Computed values

At the HSE06 on r²SCAN geometries level, an In atom (bonded to 5 O; 3.43 Å from the defect) at interstitial H (charge +1; as a hydroxyl; nearest metals In at 2.7 Å, Zn at 2.8 Å, In at 2.8 Å, In at 3.1 Å and In at 3.1 Å) in non-crystalline InGaZnO4 formed by cooling at 270 kelvin per picosecond (remark: such values missed their lab check, which had only other elements; a learned potential made the glass; includes a lasting rearrangement of the glass) shows a ¹¹⁵In nuclear quadrupole coupling constant (C_Q) of 334 MHz.
At the LAK on r²SCAN geometries level, an In atom (bonded to 6 O; 3.87 Å from the defect) at an O vacancy holding two H (charge 0; as two H on metals; the missing O was bonded to 2 Ga and 1 Zn; nearest metals Ga at 1.9 Å, Zn at 1.9 Å, Ga at 2.2 Å, Ga at 2.8 Å and In at 3.6 Å) in amorphous In-Ga-Zn oxide (In:Ga:Zn = 2:1:1) (remark: such values missed their lab check, which had only other elements; a learned potential made the glass; includes a lasting rearrangement of the glass; the sign means little, as η is near 1) shows a ¹¹⁵In nuclear quadrupole coupling constant (C_Q) of 138 MHz.
At the r²SCAN with semicore states level, an In atom (bonded to 6 O at 2.07 to 2.48 Å) in amorphous phase of In-Ga-Zn-O with 2:2:1 cation stoichiometry (melt-quench model no. 3, without defects) (remark: such values missed their lab check, which had only other elements; a learned potential made the glass) shows a ¹¹⁵In nuclear quadrupole coupling constant (C_Q) of -288 MHz.
According to LAK on r²SCAN geometries, an In atom (with a share of the trapped electrons; neighbours O at 2.14, 2.15, 2.19, 2.25 and 2.41 Å; nearest metal In at 2.85 Å; 1.7 Å from the defect) at an O vacancy (charge 0; the missing O was bonded to 2 In, 1 Ga and 1 Zn; nearest metals In at 1.5 Å, In at 1.7 Å, Ga at 2.3 Å, Zn at 2.9 Å and Ga at 3.4 Å) in amorphous phase of In-Ga-Zn-O with 3:1:2 cation stoichiometry (remark: such values missed their lab check, which had only other elements; a learned potential made the glass; includes a lasting rearrangement of the glass) has a ¹¹⁵In nuclear quadrupole coupling constant (C_Q) of -134 MHz and an asymmetry parameter of the nuclear quadrupole interaction of 0.64.
At the r²SCAN level, an In atom (bonded to 6 O at 2.12 to 2.36 Å) in amorphous In-Ga-Zn oxide (In:Ga:Zn = 10:1:1) (defect-free, quenched sample 4) (remark: such values missed their lab check, which had only other elements; a learned potential made the glass; the sign means little, as η is near 1) shows a ¹¹⁵In nuclear quadrupole coupling constant (C_Q) of -160 MHz and an asymmetry parameter of the nuclear quadrupole interaction of 0.95.
According to r²SCAN, an In atom (neighbours O at 2.06, 2.06, 2.16 and 2.20 Å; H at 2.05 Å; nearest metal Ga at 3.23 Å; 2.05 Å from the defect) at an O vacancy holding two H (charge 0; as two H on metals; the missing O was bonded to 4 In; nearest metals In at 2.2 Å, In at 2.2 Å, In at 2.2 Å, In at 2.3 Å and In at 3.7 Å) in amorphous phase of In-Ga-Zn-O with 4:1:1 cation stoichiometry (remark: such values missed their lab check, which had only other elements; a learned potential made the glass; includes a lasting rearrangement of the glass) has a ¹¹⁵In nuclear quadrupole coupling constant (C_Q) of 208 MHz and an asymmetry parameter of the nuclear quadrupole interaction of 0.81.
According to LAK on r²SCAN geometries, an In atom (bonded to 5 O; 3.93 Å from the defect) at an O vacancy holding two H (charge +2; as one H on metal and a hydroxyl; the missing O was bonded to 3 In; nearest metals In at 1.8 Å, In at 2.2 Å, In at 2.3 Å, In at 3.7 Å and In at 3.7 Å) in amorphous ternary oxide containing indium and gallium in a mole ratio of 3 to 1 (remark: such values missed their lab check, which had only other elements; a learned potential made the glass) has a ¹¹⁵In nuclear quadrupole coupling constant (C_Q) of 183 MHz.